Simulation summary

When an N atom (in BCl2H5HfN3; bonded to 2 H, B and Hf) of the adsorbed product of the step Hf-N-H* + BCl3 → Hf-N-BCl2* + HCl (earlier: HfCl4 binds at N-H and loses Cl as HCl, then NH3 replaces the grafted group's Cl with NH2, releasing HCl (three times)) on NH2/NH-terminated β-Si3N4(0001) with 6.0 NH2 nm⁻² and 6.0 NH nm⁻² (adsorbate coverage of 0.67 per nm²) is calculated with r2SCAN ΔSCF on r2SCAN+rVV10 geometries (remark: its lab check passed, but had no case like this; the product may have lower forms), the BE(N 1s) relative to E_vac of the surface prior to adsorption (single-line experimental calibration) is 402.46 eV, the N 1s core-level shift with respect to the substrate line is 2.04 eV, the initial-state N 1s chemical shift referenced to the substrate signal is 1.00 eV and the final-state contribution to the N 1s core-level shift relative to the substrate peak is 1.04 eV.

We ran HSE06 ΔSCF on r2SCAN+rVV10 geometries on an N atom (in C12H31AlN3; bonded to H, 2 C and Al; donating an H bond to O) of reacted Al(NEt2)3 (turned into C12H31AlN3 (with H from the slab, on O)) on α-cristobalite SiO2(101) with 4.9 single silanols per nm² (coverage 0.61 per nm²) (remark: its lab check passed, but had no case like this; other products may be lower) and found that its BE(N 1s) relative to E_vac of the surface prior to adsorption (single-line experimental calibration) is 406.05 eV.

We ran r2SCAN ΔSCF on r2SCAN+rVV10 geometries on TiN(111), with a full layer of NH in the places of the next N (remark: its lab check passed, but had no case like this; an idealized termination) and found that its bulk N 1s binding energy (interior line, referenced to the Fermi level, calibrated to one measured line) is 397.22 eV.

We ran HSE06 ΔSCF on r2SCAN+rVV10 geometries on an N atom (in C6H18N3Zr; bonded to 2 C and Zr, and to Hf of the surface; one of 2 alike) of reacted Zr(NMe2)4 (split into C6H18N3Zr (on Hf and O) and C2H7N (with H from the slab, with no bond to the surface)) on OH-terminated m-HfO2(-111) (terminal OH: 2.3 nm⁻², bridging OH: 2.3 nm⁻²) (adsorbate coverage of 0.76 per nm²) (remark: its lab check passed, but had no case like this; other products may be lower) and found that its BE(N 1s) relative to E_vac of the surface prior to adsorption (single-line experimental calibration) is 403.11 eV.

When an N atom (bonded to H, C and N) of intact adsorbed benzotriazole on Ru(0001)-p(2×2)-O (θ = 1/4, hcp sites) (adsorbate coverage of 0.99 per nm²) is calculated with RPBE ΔSCF on r2SCAN+rVV10 geometries (remark: its lab check passed, but had no case like this), the N 1s core-level binding energy (CLBE, Fermi-level reference, aligned to one measured peak) is 400.48 eV.

When an N atom (in C8H25MoN4; bonded to 2 C and Mo; one of 2 alike) of reacted Mo(NMe2)4 (turned into C8H25MoN4 (with H from the slab, on O)) on OH-terminated amorphous Al2O3 (7.2 OH nm⁻²) (adsorbate coverage of 0.90 per nm²) is calculated with PBEsol ΔSCF on r2SCAN+rVV10 geometries (remark: its lab check passed, but had no case like this; one small patch, and a learned potential made the glass; the surface is metastable, as it has a lower form; other products may be lower), the BE(N 1s) relative to E_vac of the surface prior to adsorption (single-line experimental calibration) is 404.03 eV.

We ran PBEsol ΔSCF on r2SCAN+rVV10 geometries on an N atom (in C6H18N3Zr; bonded to 2 C and Zr; one of 3 alike) of the adsorbed product of the step Si-H* + Zr(NMe2)4 → Si-Zr(NMe2)3* + HNMe2 on hydrogen-passivated Si(100)-2×1 surface with a single H on every dimer atom (adsorbate coverage of 0.85 per nm²) (remark: its lab check passed, but had no case like this; the product may have lower forms) and found that its BE(N 1s) relative to E_vac of the surface prior to adsorption (single-line experimental calibration) is 403.12 eV.

We ran HSE06 ΔSCF on r2SCAN+rVV10 geometries on an N atom (in C6H18HfN3; bonded to 2 C and Hf; one of 3 alike) of the adsorbed product of the step O-H* + Hf(NMe2)4 → O-Hf(NMe2)3* + HNMe2 on (OH + H)/AlN(10-10) (one Al-OH bond per top Al, one N-H bond per top N) (adsorbate coverage of 1.08 per nm²) (remark: its lab check passed, but had no case like this; the surface is metastable, as it has a lower form; the product may have lower forms) and found that its BE(N 1s) relative to E_vac of the surface prior to adsorption (single-line experimental calibration) is 401.91 eV and its N 1s core-level shift with respect to the substrate line is 0.02 eV.